Computed values

crystal; symmetry; method; result
Al₇InP₃As₂Sb₃; Pm; DFT (r2SCAN); "mean In–neighbor distance (4 nearest neighbors) 2.637 Å; mean Al–neighbor distance (4 nearest neighbors) 2.517 Å"
In₂PAs; Cm; DFT (PBE); mean In–neighbor distance (4 nearest neighbors) 2.624 Å
indium gallium aluminum arsenide (In₃GaAl₂As₆); Pm; DFT (r2SCAN); "mean In–neighbor distance (4 nearest neighbors) 2.611 Å; mean Ga–neighbor distance (4 nearest neighbors) 2.504 Å"
aluminum indium gallium arsenide (Al₃InGaAs₅); Pm; DFT (r2SCAN); "mean In–neighbor distance (4 nearest neighbors) 2.602 Å; mean Al–neighbor distance (4 nearest neighbors) 2.464 Å"
In₄BP₅; Cm; DFT (r2SCAN); mean In–neighbor distance (4 nearest neighbors) 2.537 Å
aluminum indium gallium nitride (AlIn₂GaN₄); Cm; DFT (PBE); "mean In–neighbor distance (4 nearest neighbors) 2.155 Å; mean Al–neighbor distance (4 nearest neighbors) 1.951 Å"
Al₃InP₂As₂; Pm; DFT (PBE); "mean In–neighbor distance (4 nearest neighbors) 2.579 Å; mean Al–neighbor distance (4 nearest neighbors) 2.450 Å"
indium gallium aluminum antimonide (In₂Ga₃AlSb₆); Pm; DFT (LDA); "mean In–neighbor distance (4 nearest neighbors) 2.768 Å; mean Ga–neighbor distance (4 nearest neighbors) 2.645 Å"
Ba3In2Sb4; C2/m; DFT (PBE); mean In–neighbor distance (4 nearest neighbors) 2.992 Å
Al₂In₂AsSb₃; Cmm2; DFT (PBEsol); mean In–neighbor distance (4 nearest neighbors) 2.760 Å
AlIn2GaP4; Pm; DFT (r2SCAN); "mean In–neighbor distance (4 nearest neighbors) 2.544 Å; mean Al–neighbor distance (4 nearest neighbors) 2.380 Å"
In5GaP3As3; Cm; DFT (PBEsol); "mean In–neighbor distance (4 nearest neighbors) 2.580 Å; mean Ga–neighbor distance (4 nearest neighbors) 2.465 Å"
Al3InPAs3; Pm; DFT (PBEsol); "mean In–neighbor distance (4 nearest neighbors) 2.574 Å; mean Al–neighbor distance (4 nearest neighbors) 2.447 Å"
In₂GaAl₂PAs₄; Cm; DFT (PBE); "mean In–neighbor distance (4 nearest neighbors) 2.639 Å; mean Ga–neighbor distance (4 nearest neighbors) 2.475 Å"
mercury aluminum indium selenide (Hg₂Al₃InSe₈); C2; DFT (PBEsol); "mean In–neighbor distance (4 nearest neighbors) 2.600 Å; mean Al–neighbor distance (4 nearest neighbors) 2.413 Å"
InScAl2O6; P21/c; DFT (PBE); mean In–neighbor distance (4 nearest neighbors) 2.130 Å